Calculated properties

crystal	space group	method	K_0 [GPa]
NaCa3SiS3	I-43m	DFT-r2SCAN	47
VMnAu2	P4mm	DFT-r2SCAN	122